Simulation summary

With transition-state theory on RPBE//r2SCAN+rVV10, we obtain for the etch step F2(g) → F (on a further Si and a further Si) + F (on the site's own Si), with the surface's Si-Si parted (the first reaction of F2 near the Si-Ge back bond of (*Ge)2SiF2; once the site has reacted with 1 F2; Ge in place of three of the site's Si neighbours) on dimer-reconstructed Si(100)-(2×1) surface with each dimer atom capped by one F (surface unit cell of 1.18 nm²) (remark: r2SCAN+rVV10 missed its lab check on barriers; another bond may react more easily; the saddle may be that of another motion) a log10 of the rate in s⁻¹ at which a free site reacts over the barrier with the gas at 1 Torr, 25 °C of -3.2, a log10 of the rate in s⁻¹ at which a free site reacts over the barrier with the gas at 1 Torr, 250 °C of -0.5 and a log10 of the rate in s⁻¹ at which a free site reacts over the barrier with the gas at 1 Torr, 600 °C of 1.1. Calculations on the etch step (*Ge)2(*GeH)SiH + HF(g) → (*Ge)2SiHF + *GeH2 (HF breaking the Si-Ge dimer bond) on H-terminated Si0.5Ge0.5(100)-(2×1) surface with one H per dimer atom (bonded neighbors of one Si in the initial state: H (1.49 Å), Ge (2.38 Å), Ge (2.39 Å), Ge (2.44 Å), lateral cell area 1.22 nm²) with transition-state theory on RPBE//r2SCAN+rVV10 (remark: r2SCAN+rVV10 missed its lab check on barriers; one random arrangement of the alloy) yield a log10 of the rate in s⁻¹ at which a free site reacts over the barrier with the gas at 1 Torr, 25 °C of -20.5, a log10 of the rate in s⁻¹ at which a free site reacts over the barrier with the gas at 1 Torr, 250 °C of -10.2 and a log10 of the rate in s⁻¹ at which a free site reacts over the barrier with the gas at 1 Torr, 600 °C of -4.7. Calculations on the reaction Si2H6(g) → SiH3* + SiH3* (dissociative adsorption) at the two atoms of one dimer (bare Si and bare Si) on (001)-(2×1) surface of Si0.75Ge0.25, hydrogen-terminated away from the reaction site (surface cell area 2.41 nm²) with transition-state theory on RPBE//r2SCAN+rVV10 (remark: r2SCAN+rVV10 missed its lab check on barriers; one random arrangement of the alloy) yield a decadic logarithm of the rate per available site in 1/s, from the gas phase over the barrier, at 1 Torr and 400 °C of -5.2, a decadic logarithm of the rate per available site in 1/s, from the gas phase over the barrier, at 1 Torr and 600 °C of -3.6, a decadic logarithm of the rate per available site in 1/s, from the gas phase over the barrier, at 1 Torr and 800 °C of -2.6 and a decadic logarithm of the rate per available site in 1/s, from the gas phase over the barrier, at 1 Torr and 1000 °C of -1.8. With transition-state theory on rev-vdW-DF2//r2SCAN+rVV10, we obtain for the etch step (*O)3Si(OH) + HCl(g) → (*O)2SiCl(OH) + *OH (HCl breaking the Si-O back bond) on amorphous SiO2 surface with 4.1 OH nm⁻² (starting geometry around one Si atom: Si-O bonds of 1.60, 1.63, 1.64 and 1.64 Å, in a cell of 1.45 nm²) (remark: r2SCAN+rVV10 missed its lab check on barriers; one patch of a glass that a learned potential made; one site of one small amorphous model; the surface is metastable, as it has a lower form) a log10 of the rate in s⁻¹ at which a free site reacts over the barrier with the gas at 1 Torr, 25 °C of -16.0, a log10 of the rate in s⁻¹ at which a free site reacts over the barrier with the gas at 1 Torr, 250 °C of -8.1, a log10 of the rate in s⁻¹ at which a free site reacts over the barrier with the gas at 1 Torr, 600 °C of -3.9, a log10 k (k in s⁻¹) at 25 °C, starting from the adsorbed state of -11.4, a log10 k (k in s⁻¹) at 250 °C, starting from the adsorbed state of -1.5 and a log10 k (k in s⁻¹) at 600 °C, starting from the adsorbed state of 3.7.